First-principles data

Crystal & Space group & Case & Theory & Remark & Result \\
\hline
wurtzite GaN & - & Pt atom occupying a Ga lattice site, N↑ − N↓ equivalent to 2 μB at q = +1 and 3 μB at q = 0 & r2SCAN + one-dimensional multiphonon theory with HSE06 coupling & from an extrapolated curve; such values missed their lab check badly, and real capture can be far faster & hole capture cross-section σp at 300 K via direct multiphonon emission, defect charge q = 0 before capture 1.2e-16 cm² \\
gas-phase dissociative ionization e⁻ + IrCp(CO)(PMe3) → IrCp(CO) + PMe3⁺ + 2 e⁻ & - & - & PBE0-D3(BJ)//ωB97X-D3(BJ) & not checked against measurements; a ground state's spin is unsure & minimum energy thermochemically required for the reaction at 0 K 10.77 eV \\
low-density non-crystalline InGaZnO4 (mass density 4.75 g/cm³) & - & Ga atom (neighbours O at 1.78, 1.88, 1.89 and 1.92 Å; nearest metal Ga at 2.97 Å; 2.87 Å from the defect) at interstitial H (charge +1; as a hydroxyl; nearest metals Ga at 2.3 Å, Ga at 2.6 Å, In at 2.7 Å, Ga at 2.9 Å and Ga at 3.1 Å) & DFT-r2SCAN & such values missed their lab check; a learned potential made the glass; includes a lasting rearrangement of the glass & NQCC C_Q for Ga-71 -21.0 MHz; ηQ 0.20 \\
PtSi & Pnma, no. 62 & randomly distributed O interstitials, 6.0 for every 100 atomic sites of the perfect crystal & r2SCAN on PBEsol geometries & the perfect host distorts too; many defects may have changed form on relaxing & approximate relative contribution of silicon to the PDOS at EF 21 %; approximate relative contribution of platinum to the PDOS at EF 77 %; approximate relative contribution of oxygen to the PDOS at EF 3 % \\
substitutional Mn on the Al site at the Σ5(310)[001] symmetric tilt grain boundary of CsCl-type RuAl & - & 3.55 solutes per nm² of boundary & PBEsol + Landauer transport & the same calculation in r2SCAN missed its lab check on pure metals' clean boundaries; what a magnetic solute adds depends strongly on the functional; may not be converged & specific resistance, ↑ spin channel only 4.44 fΩ m²; spin-down RA product 4.52 fΩ m² \\
In single atom + V_Se(top) in free-standing InSe monolayer & - & - & rev-vdW-DF2 on r2SCAN+rVV10 geometries & not checked against measurements & crossing barrier from the upper face to the lower face, with the landed adatom as initial state 1.54 eV; energy barrier for penetration through the sheet from below, measured from the landing site 1.66 eV \\
an isolated pair of neutral F and Pb atoms & - & lowest electronic state found, spin-unrestricted & scalar-relativistic r2SCAN & - & ⟨S**2⟩ at r = 0.25 Å 3.76; ⟨S**2⟩ at r = 0.3 Å 3.76; ⟨S**2⟩ at r = 0.35 Å 1.76; ⟨S**2⟩ at r = 0.4 Å 3.76; ⟨S**2⟩ at r = 0.45 Å 3.76; ⟨S**2⟩ at r = 0.5 Å 3.76 \\
hydroxylated monoclinic HfO2(-111), with 2.3 terminal OH and 2.3 bridging OH per nm² & - & reaction O-H* + Hf(MeCp)2Me(OMe) → O-Hf(MeCp)2(OMe)* + CH4 (first ligand exchange), 1.31 nm² cell & r2SCAN+rVV10 & other bonds change too & zero-point vibrational contribution to the activation energy out of the adsorbed precursor state -0.13 eV; ΔZPE of the transition state relative to the separated reactants -0.09 eV; difference in zero-point energy between the separated products and the separated reactants (products minus reactants) -0.04 eV \\
SiO2 on Si(110) & - & Si dangling bond (backed by three Si, a centre of the Pb family) near the interface, 0.7 Å into the Si from interface 2, total charge 0, reaction: Si• + H2O → Si-OH + H & r2SCAN+rVV10 & one path at one site in one model; the bonds that change differ from those named; the released atom ends up bonded, not free; the products have a lower arrangement; not checked against measurements & EFS − E(DB⁰) − E(H2O, gas) 0.28 eV \\
Al2O3 with an amorphous structure & - & reaction Al-O + CH3OH → Al-OCH3 + H-O of one molecule with one Al-O bond, breaking one 1.73 Å bond, chosen for its low saddle-point energy, between an attacked Al with 4 O ligands and a leaving O linking 3 Al at 127° and 134° to the bond & PBE0-D3(BJ) on r2SCAN+rVV10 geometries & barely checked against measurements; a learned potential made the glass; other bonds change too; probably about 0.2 eV too low, to judge by coupled cluster on molecules; the search is unsure in glasses with a metal; the attacked bond doesn't fully break; includes a lasting rearrangement of the glass & barrier height ΔE‡ relative to the infinitely separated molecule and glass 1.11 eV \\
beta-Si3N4 & P63/m, no. 176 & Ta atom occupying a Si lattice site, charge state +1, free-carrier scattering neglected, directionally averaged & r2SCAN + T-matrix and Boltzmann transport & this method missed its lab check on dopants that give free carriers; the defect's scattering is probably a little low; rough, as it's largely extrapolated to long waves; this method makes the pure crystal's conductivity far too high & 300 K lattice thermal conductivity at a defect density of 1E21 cm-3 17.8 W/m·K \\
lone Ir ad-atom on Ta(100) & - & - & transition-state theory on PBEsol with r2SCAN+rVV10's prefactor & the same calculation in r2SCAN+rVV10 missed its lab check on barriers; the prefactor is assumed, and may be tenfold off & per-path rate constant for adatom exchange with a surface atom at 25 °C 1.8e-21 s⁻¹; per-path rate constant for adatom exchange with a surface atom at 100 °C 8.3e-15 s⁻¹; per-path rate constant for adatom exchange with a surface atom at 250 °C 3.2e-07 s⁻¹; per-path rate constant for adatom exchange with a surface atom at 400 °C 0.0053 s⁻¹ \\
reaction Ni(iPr-dad)* → Ni(CH3CH(CH3)NCHCHNC(CH3)CH3)* + H* on Ni/Si-terminated NiSi(111) & - & iPr-dad: 1,4-diisopropyl-1,4-diazabutadiene & r2SCAN+rVV10//rev-vdW-DF2 & this method puts whole depositions too far uphill & ΔEr (each adsorbed species calculated separately) -0.24 eV \\
Si0.5Ge0.5(100), with OH on each dimer's Si and H on its Ge, on alternate sides of the row & - & Mo atom (in Cl2HMoO2; bonded to 2 O, H and 2 Cl, and to Ge of the surface) of reacted MoO2Cl2 (split into Cl2MoO (on Ge and H) and O (on Ge and Si)), coverage 0.82 per nm² & r2SCAN ΔSCF on r2SCAN+rVV10 geometries & its lab check passed, but had no case like this; one random arrangement of the alloy; its calibration, in a metal, may not carry over; other products may be lower; less sure, as electrons probably drifted into a level that the hole pulls down; less sure for a transition metal in a compound & Mo 3d5/2 core ionization energy (relative to the vacuum level of the surface with no adsorbate, calibrated using one experimental peak) 234.53 eV \\
interstitial H in a stack of amorphous SiO2 between Pt(111) electrodes & - & 10.4 Å from the electrode's outer plane at interface 1, in the amorphous SiO2, 9.9×10¹³ per cm² & DFT-r2SCAN & one site in one model; a lone defect's would differ; only one void was searched; not checked against measurements & E_f at the electrode's EF (H2 molecule reference) 1.31 eV \\
amorphous indium gallium zinc oxide with an atomic ratio of In:Ga:Zn = 1:1:4 & - & O atom (bonded to 2 Ga and 2 Zn at 1.84 to 2.10 Å), quenched, defect-free, sample ID 3 & HSE06 on r2SCAN geometries & such values missed their lab check; a learned potential made the glass & NQCC C_Q for ¹⁷O 2.34 MHz \\
gas-phase association complex of WCl5 and SiF(OH)(OSiH3)2 preceding formation of W(OSiF(OSiH3)2)Cl4 with loss of HCl & - & doublet; second reactant: a molecular model of a silanol beside a fluoride; surface modeled: silica & ωB97X-D3(BJ) & - & ΔS(298 K, 1 bar) relative to separated reactants -213.2 J/(mol K); net Hirshfeld charge on the first reactant moiety -0.08 e; α minus β electron population on the first reactant's atoms 0.98 \\
amorphous SiO2 with 4.1 OH per 100 Å² of surface & - & reaction O-[C8H11O2Si]* + HfCp(NMe2)3 → O-Hf(C5H5)(NMe2)2* + [C8H11O2Si]NMe2 (HfCp(NMe2)3 = (cyclopentadienyl)tris(dimethylamido)hafnium) at a full inhibitor layer of trimethoxy(phenyl)silane (bound by SiPh(OMe)3 + H* → SiC8H11O2* + CH4O; 2.1 per nm²), less one molecule per cell,, A = 1.45 nm² per cell & rev-vdW-DF2//r2SCAN+rVV10 & not checked against measurements; one patch of a glass that a learned potential made; the reference layer relaxed to a lower form; the slab has a lower form & reaction energy to the adsorbed products, relative to the separated reactants 0.12 eV; ΔE_rxn (separated reactants → separated products) 0.03 eV \\
(Al, Ta)-codoped t-ZrO2 (P42/nmc) with dopants on 3.12% and 3.12% of cation sites, respectively & - & zero pressure, one Zr30AlTaO64 SQS & DFT (LDA) & the same calculation in r2SCAN+rVV10 missed its lab check & relative energy with respect to the ferroelectric Pca2_1 phase 0.1 meV per formula unit \\
bare wurtzite ZnO(10-10) & - & ordered monolayer of the phosphonic acid C18H39O3P (R-PO(OH)2 → RPO3H* + H*, R = octadecyl, H* on a surface anion), 2.39 × 10¹⁴ molecules/cm², 2 per cell & optB88-vdW on rev-vdW-DF2 geometries & this kind of calculation missed its lab check; such changes were mostly too negative; protons moved, so the layer isn't quite the equation's product & work function change upon coating (vacuum level shift, no band bending) -0.35 eV \\
gas-phase abstraction Rh(acac)3 + OH → Rh(CH3C(O)CHC(CH2)O)(acac)2 + H2O & - & acac: acetylacetonate & r2SCAN-D4//ωB97X-D3(BJ) & the same calculation in ωB97M-V missed its lab check on activation energies & enthalpic barrier at 298 K from infinitely separated reactants along the doublet reaction path -38.9 kJ/mol \\
the reaction Si2H6* → SiH3SiH2* + H* on Cu(111) & - & - & r2SCAN+rVV10//rev-vdW-DF2 & not checked against measurements; an adsorbate has partly split & ΔEr (each adsorbed species calculated separately) -0.26 eV \\
adsorbed layer of Br atoms on Hf/N-terminated HfN(100) & - & in-plane cell area 1.03 nm² & rev-vdW-DF2 & the program warned about an electronic state & work function at an adsorbate density of 4.9 nm⁻² 5.43 eV; average net Bader charge on each adsorbate at 4.9 nm^-2 -0.58 e; work function at an adsorbate density of 5.8 nm⁻² 5.39 eV; average net Bader charge on each adsorbate at 5.8 nm^-2 -0.57 e; work function at an adsorbate density of 7.8 nm⁻² 5.41 eV; average net Bader charge on each adsorbate at 7.8 nm^-2 -0.55 e \\
diamond cubic Si & - & Ge–vacancy complex (Ge_Si–V_Si), N↑ − N↓ equivalent to 1 μB at q = +1 and 0 μB at q = 0 & DFT-r2SCAN & the spin is unsure & ΔQ (+1/0) 5.55 amu^½ Å; largest single-atom relaxation between charge states +1 and 0 0.36 Å \\